## Ca2LaGeP (space group P4mm, no. 99)
PBEsol+D3(BJ) results
volume per atom: 30.1 Å³/atom

## Sn2CSi5 (space group Cmm2, no. 35)
MACE-MPA-0 (machine-learned potential) results
formation energy from the elements: 0.28 eV/atom

## Ba2H3NSe6 (space group P-62m, no. 189)
MACE-MPA-0 (machine-learned potential) results
formation energy from the elements: -0.46 eV/atom

## Ta2O5 (space group I4/mmm, no. 139)
DFT (PBE) results
cell parameter a: 5.295 Å
c: 9.631 Å
ρ_calc: 5.436 g/cc
average nearest-neighbor distance: 1.923 Å
minimum first-shell coordination distance d_min of Ta: 1.900 Å
longest Ta bond length in the first coordination shell: 1.940 Å
experiment: Ta2O5 (phase not stated): density 8.02 g/cm³

## CoNi3GeSi3 (space group Pm, no. 6), +2% biaxial strain in the (010) plane
DFT (LDA) results
calculated band gap Eg: 0.00 eV

## Hf2CB (space group R-3m)
DFT (PBE) results
formation energy from the elements: -0.72 eV/atom

## ordered Mg0.5Zn0.5O (space group R3m, no. 160), +0.5% biaxial strain in the (0001) plane
rigid-ion Morse (force field) results
volume per atom: 11.9 Å³/atom

## δ-GaSe
PET-OMAD-S (machine-learned potential) results
remark: doubtful: it includes the strain energy of another functional's geometry
formation energy from the elements: -0.55 eV/atom
experiment: GaSe (phase not stated): formation enthalpy -161.2 kJ/mol, or -0.8354 eV/atom

## YSc2In3N6 (space group P3m1, no. 156)
PET-OMAD-S (machine-learned potential) results
lowest zone-centre optic mode frequency (negative when imaginary): 66.56 cm^-1

## CdZn2S2Se (space group P3m1, no. 156), +1.2% biaxial strain in the (0001) plane
HSE06@PBE results
calculated band gap Eg: 1.66 eV

## Pd2TeSeS2 (space group Pc, no. 7), +3.6% uniaxial strain along [001]
LAK results
strain energy Es: 1.387 meV per atom
uniaxial stress (tension positive): 0.508 GPa

## InGaSSe (space group P-6m2, no. 187), -3% uniaxial strain along [1-100]
PBE+D3 results
volume per atom: 25.4 Å³/atom